Simulation summary

A neutral Cu interstitial defect (Cu<sub>i</sub>) in TiSn<sub>3</sub>Se<sub>8</sub> (No. 164) (36-atom supercell, elemental reference states) was studied in PBE+D3(BJ), where its formation energy equals 0.5 eV.

A neutral S-site vacancy (VS) in anhydrite II (calcium sulfate) (36-atom supercell, elemental reference states) was studied in DFT (LDA) (remark: doubtful: it includes the strain energy of another functional's geometry), where its formation energy equals 13.8 eV.

Within DFT (r2SCAN), a neutral Zr-on-Pb antisite (site 1 of 2) in Pb3ZrTi2O9 (Pmm2) (30-atom cell, from the pure elements) is found to have a formation energy of -2.4 eV.

Within rSCAN, a neutral Cu-site vacancy (VCu) (5-fold site) in SrCu<sub>2</sub>Sb<sub>2</sub> (No. 129) (30-atom supercell, elemental reference states) (remark: doubtful: it includes the strain energy of another functional's geometry) is found to have a formation energy of 0.1 eV.

Within DFT (LDA), a neutral native Ge interstitial (Ge<sub>i</sub>) in Si<sub>4</sub>GeC<sub>3</sub> (No. 215) (32-atom supercell, elemental reference states) (remark: doubtful: it includes the strain energy of another functional's geometry) is found to have a formation energy of 2.7 eV.

A neutral S vacancy (site 2 of 3) in HfZrS3Se (P3m1) (24-atom cell, from the pure elements) was studied in DFT (LDA) (remark: doubtful: it includes the strain energy of another functional's geometry), where its formation energy equals 4.3 eV.

Within DFT (r2SCAN), neutral antisite Co on the Al sublattice (CoAl) (next to 6 Al, 4 Co and 4 Ir) in IrCoCuAl<sub>3</sub> (No. 99) (24-atom supercell, elemental reference states) is found to have a formation energy of 1.7 eV.

A neutral H interstitial defect (H<sub>i</sub>) in thorium oxyselenide (No. 129) (24-atom supercell, elemental reference states) was studied in MACE-MPA-0+D3(BJ) (machine-learned potential), where its formation energy equals 0.9 eV.

A neutral Sc vacancy in ScZnInO4 (R3m) (28-atom cell, from the pure elements) was studied in DFT (r2SCAN) (remark: doubtful: it includes the strain energy of another functional's geometry), where its formation energy equals 12.9 eV.

A neutral O-site vacancy (VO) (next to 3 Mg and 1 Zn) in MgCaZnO<sub>3</sub> (No. 156) (24-atom supercell, elemental reference states) was studied in DFT (r2SCAN) (remark: doubtful: it includes the strain energy of another functional's geometry), where its formation energy equals 5.7 eV.

A neutral Pb vacancy in Ru4Pb4O13 (I-4m2) (42-atom cell, from the pure elements) was studied in DFT (r2SCAN) (remark: doubtful: it includes the strain energy of another functional's geometry), where its formation energy equals 2.3 eV.

Within DFT (LDA), a neutral Pb-site vacancy (VPb) in PbGeO<sub>4</sub> (No. 31) (24-atom supercell, elemental reference states) is found to have a formation energy of 9.3 eV.

Within MACE-MPA-0 (machine-learned potential), neutral antisite Zr on the Sr sublattice (ZrSr) in Sr<sub>2</sub>ZrSnO<sub>6</sub> (No. 87) (30-atom supercell, elemental reference states) is found to have a formation energy of 2.9 eV.

Within DFT (r2SCAN), a neutral Ti-site vacancy (VTi) (site 2 of 2) in HfWTi<sub>2</sub>O<sub>8</sub> (No. 35) (24-atom supercell, elemental reference states) is found to have a formation energy of 4.1 eV.

Within PET-OMat-S+D3(BJ) (machine-learned potential), neutral antisite P on the In sublattice (PIn) (site 3 of 5) in In<sub>5</sub>AlPAs<sub>5</sub> (No. 1) (24-atom supercell, elemental reference states) is found to have a formation energy of 1.9 eV.

A neutral Al-site vacancy (VAl) (site 1 of 3) in YAl<sub>3</sub>O<sub>6</sub> (No. 146) (40-atom supercell, elemental reference states) was studied in DFT-PBE (remark: doubtful: it includes the strain energy of another functional's geometry), where its formation energy equals 11.2 eV.